DFT results

Task: estimate the hybrid DFT (HSE06) result for TlPm(SeO4)2 in C2/m (remark: 4f levels left out).
Answer: computed smallest valence-to-conduction band separation at the same k-point 5.66 eV, computed SOC-corrected band gap 5.39 eV and computed smallest direct gap including spin–orbit coupling (SOC) 5.62 eV

Task: estimate the hybrid DFT (HSE06) result for NH4MnCl3 in P21/c.
Answer: computed smallest valence-to-conduction band separation at the same k-point 5.36 eV

Task: estimate the DFT (r2SCAN) result for Ir2(SO4)3 in R-3.
Answer: computed smallest valence-to-conduction band separation at the same k-point 2.48 eV and computed SOC-corrected band gap 2.34 eV

Q: What does hybrid DFT (HSE06) give for RbK(NH2)2 in Pm?
A: The computed smallest valence-to-conduction band separation at the same k-point is 3.52 eV and the computed SOC-corrected band gap is 3.49 eV.

Task: estimate the r²SCAN+U result for LiPbNpCl6 in P-31c.
Answer: computed smallest valence-to-conduction band separation at the same k-point 2.74 eV and computed SOC-corrected band gap 1.83 eV

Task: estimate the r²SCAN+U result for K2NaTiF6 in Immm.
Answer: computed smallest valence-to-conduction band separation at the same k-point 1.97 eV

Task: estimate the hybrid DFT (HSE06) result for K2Cu2PuSe4 in C2/m.
Answer: computed smallest valence-to-conduction band separation at the same k-point 0.61 eV

Task: estimate the hybrid DFT (HSE06) result for Ca2SnO2Se2 in C2/m.
Answer: computed smallest valence-to-conduction band separation at the same k-point 2.52 eV, computed SOC-corrected band gap 2.37 eV and computed smallest direct gap including spin–orbit coupling (SOC) 2.51 eV